Within DFT (r2SCAN), the (10-11) surface of Sc2Hf3N4 (space group P-3m1) (10.8 Å film) is found to have a DOS near EF (about ±0.2 eV) of 0.316 states/eV per atom.
Within hybrid DFT (HSE06), the (1 0 1) surface of Ti5Te4 (space group I4/m, #87) (6.9 Å thin film) is found to have a DOS near EF (about ±0.2 eV) of 0.530 states/eV per atom.
The (1 0 0) surface of LaRhGa (space group P4/nmm, #129) (10.7 Å thin film) was studied in DFT (r2SCAN), where its DOS near EF (about ±0.2 eV) equals 0.792 states/eV per atom.
Within HISS, a slab cut parallel to the (101) plane of Ti2Pd (~12 Å thick, outermost Ti replaced by Hf) is found to have a DOS near EF (about ±0.2 eV) of 0.608 states/eV per atom.
Within hybrid DFT (HSE06), a slab cut parallel to the (001) plane of Au4Ag3In2 (≈8-Å-thick layer with the outermost Ag substituted by Cu, indices in the ordered crystal's lattice basis) is found to have a DOS near EF (about ±0.2 eV) of 0.252 states/eV per atom.
Within DFT (LDA), Ti3SnC (space group P4/mbm, #127) is found to have a DOS near EF (about ±0.2 eV) of 0.960 states/eV per atom.
Within hybrid DFT (HSE06), the (10-10) surface of Sc6ZnTe2 (space group P-62m, #189) (6.7 Å thin film) is found to have a DOS near EF (about ±0.2 eV) of 0.807 states/eV per atom.
Within hybrid DFT (HSE06), the (0 0 1) surface of Ca2Pd6Sb (space group C2/m, #12) (12.1 Å thin film) is found to have a DOS near EF (about ±0.2 eV) of 0.321 states/eV per atom.
Within r2SCAN+rVV10, the (1 1 0) surface of MnAl (space group Pm-3m, #221) (18.5 Å thin film) is found to have a DOS near EF (about ±0.2 eV) of 0.492 states/eV per atom, a spin polarization around the Fermi energy of -34.53 % and a largest single-site spin moment (m_max) of 3.891 Bohr magnetons.
The (001) surface of MnAu2Ag6 (space group C2/m) (18.1 Å film) was studied in DFT (PBEsol) (remark: doubtful), where its DOS near EF (about ±0.2 eV) equals 0.352 states/eV per atom.
The (1 0 1) surface of YTi2S4I (space group P4/mmm, #123) (4.1 Å thin film) was studied in DFT (r2SCAN), where its DOS near EF (about ±0.2 eV) equals 0.842 states/eV per atom.
The (10-10) surface of MgNi2In (space group P6_3/mmc, #194) (11.1 Å thin film) was studied in v2-sregTM, where its DOS near EF (about ±0.2 eV) equals 0.714 states/eV per atom.